Computed values

We ran DFT (r2SCAN) on missing oxygen atom in a low-density amorphous InGaZnO4 network of 5.24 g/cm³ (168-atom supercell, sample 6) (remark: a learned potential made the glass; not checked against measurements) and found that its ⟨E⟩ over all locally relaxed O sites minus E of the most stable configuration found, charge state +2 is 1.57 eV and its standard deviation of the energy among all O sites at charge state +2 after local relaxation only is 0.69 eV.